First-principles data

When interstitial O in beta-Si3N4 (space group P63/m) (charge -2, no free-carrier scattering, averaged over directions) is calculated with HSE06 (partly with r2SCAN force constants) + T-matrix and Boltzmann transport (remark: the same calculation in r2SCAN missed its lab check on dopants that give free carriers; the defect's scattering is probably a little low; this method makes the pure crystal's conductivity far too high), the lattice thermal conductivity at room temperature for a defect concentration of 1 × 10¹⁷ cm⁻³ is 204 W/(m K), the 300 K lattice thermal conductivity at a defect density of 1E18 cm-3 is 201 W/(m K), the phonon contribution to the thermal conductivity at room temperature with 1 × 10¹⁹ defects per cm³ is 180 W/(m K), the lattice thermal conductivity κL (300 K, 1e20 defects/cm³) is 112 W/(m K) and the kL (300 K, defect conc. 1e21 cm⁻³) is 49.1 W/(m K).